At the PBE0 level, an As dopant on a Si site next to a C dopant on an O site in α-quartz silica in P3$_{2}$21, No. 154 (remark: As_Si–C_O(+1) can rearrange into a lower defect; As_Si–C_O can rearrange into a lower defect) shows an E(0/+1) - E$_{VBM}$ of 3.39 eV. According to r²SCAN+rVV10, the (001) face of AgInGa$_{4}$Te$_{8}$ in C2, No. 5 (Te termination above AgGa and, on the other side, Te termination above Ga, Te and Te) has a mean surface energy γ of 0.46 J m-2 and a mean surface stress (f$_{xx}$ + f$_{yy}$)/2 (tension positive) of 0.2 N/m.